Crystal	Space group	System	Functional	Remark	Result
PdPt$_{14}$Ru	P4/mmm	neutral Ru$_{\mathrm{Pt}}$ (site 1 of 5), 32-atom cell, μ$_i$ = μ$_i$(pure element)	PBEsol	-	defect formation energy 0.0 eV
Ba3SrCa4Sn4	Pm	-	HSE06	-	energy of formation -0.8 eV per atom
A15 V$_3$Si	-	Ni$_{\mathrm{V}}$, on 1 of 24 sublattice sites	r2SCAN	-	lattice constant a 4.663 Å; mean distance from the doped site to its 14 nearest neighbours 2.718 Å; change in volume per atom -0.939 %
Ni$_2$Co	C2/c	(010) face, 11.0 Å slab	HSE06	doubtful: it includes the strain energy of another functional's geometry	surface energy 1.7 J/m²